Simulation summary

r2SCAN+rVV10 gives ScAs (100)/InS (100) (remark: this method failed a lab check: work of separation) an interfacial work of separation of 0.31 J/m2. HSE06 with r2SCAN's spin-orbit shift gives MoSTe/Mo$_{0.75}$W$_{0.25}$S$_{2}$ bilayer a computed bandgap of Mo$_{0.75}$W$_{0.25}$S$_{2}$ of 2.064 eV and a computed bandgap of MoSTe of 1.490 eV. r2SCAN+rVV10 gives Rh(001) on MgSiN2(010) (β-NaFeO2 structure) an interlayer distance at the interface of 1.67 Å. r2SCAN+rVV10 gives HgCdTe$_{2}$ (100) [zincblende (110)]/V$_{2}$O$_{5}$ (001) an interfacial work of separation of 0.48 J/m2, a shortest interfacial contact distance of 2.33 Å and an interface dipole potential of -2.14 eV. r2SCAN+rVV10 gives the HgCdTe$_{2}$ (100) [zincblende (110)]/ZnSnSb$_{2}$ (110) interface, fit 2 (remark: not checked against measurements) a valence band offset (HgCdTe$_{2}$ relative to ZnSnSb$_{2}$) of -0.52 eV and a conduction band offset (HgCdTe$_{2}$ relative to ZnSnSb$_{2}$) of -0.53 eV. HSE06+SOC gives the Zn$_{0.8125}$Cd$_{0.0625}$Mg$_{0.125}$Te/GaSb heterojunction on a (110) GaSb substrate a valence band offset (Zn$_{0.8125}$Cd$_{0.0625}$Mg$_{0.125}$Te relative to GaSb) of -0.835 eV, a computed bandgap of Zn$_{0.8125}$Cd$_{0.0625}$Mg$_{0.125}$Te of 1.970 eV and a computed bandgap of GaSb of 0.593 eV. r2SCAN+rVV10 predicts that AgCu$_{2}$PS$_{4}$ (010)/Nb$_{2}$O$_{5}$ (001) has an interfacial work of separation of 0.50 J/m2, a shortest interfacial contact distance of 1.99 Å and an interface dipole potential of -0.32 eV. r2SCAN+rVV10 predicts that F-43m HfPdSn(110) on F-43m HoNiSb(110) has an interfacial work of separation of 3.74 J/m2, a shortest interfacial contact distance of 2.55 Å and an interface dipole potential of 0.85 eV. r2SCAN+rVV10 with HSE06 band edges predicts that P21/m ZrTe3(001) on R-3c AlF3(11-20) (remark: this method failed a lab check: a barrier's change between two metals on one substrate) has a Schottky barrier to the conduction band of 2.09 eV and a Schottky barrier to the valence band of 8.65 eV. r2SCAN with HSE06 band edges gives SiGe (110) with a TiP overlayer (remark: this method failed its lab check) a Schottky barrier to the conduction band of 0.68 eV and a Schottky barrier to the valence band of 0.36 eV. r2SCAN+rVV10 gives YGe$_{3}$ (010)/ScPO$_{4}$ (110) (remark: this method failed a lab check: work of separation) an interfacial work of separation of 1.04 J/m2. r2SCAN+rVV10 predicts that the Pt (001)/Hf-terminated SrHfO$_{3}$ (010) (orthorhombic perovskite structure) interface has an interlayer distance at the interface of 2.13 Å. r2SCAN+rVV10 predicts that Fm-3m PrH2(110) on C2/m Ti8Se3(001) has an interfacial work of separation of 1.57 J/m2, a shortest interfacial contact distance of 1.91 Å and a ΔΦ (PrH$_{2}$ relative to Ti$_{8}$Se$_{3}$) of -1.83 eV. r2SCAN+rVV10 gives the ZrSiSe–single-layer MoSi$_{2}$N$_{4}$ interface an ideal work of separation (unrelaxed) of 0.305 J/m2, an equilibrium interlayer distance d$_{eq}$ of 3.336 Å, a contact work function of 4.902 eV and a vacuum level change (sheet-covered minus bare surface) of -0.079 eV. r2SCAN+rVV10 predicts that the AlP (110)/CuInS$_{2}$ (110) interface (remark: this method missed its lab check) has a conduction band offset (AlP relative to CuInS$_{2}$) of 0.78 eV. r2SCAN+rVV10 with HSE06 band edges predicts that Pnnm In4Te3(100) on P42/mnm MgF2(100) has a valence band offset (In$_{4}$Te$_{3}$ relative to MgF$_{2}$) of 6.32 eV and a conduction band offset (In$_{4}$Te$_{3}$ relative to MgF$_{2}$) of -2.85 eV.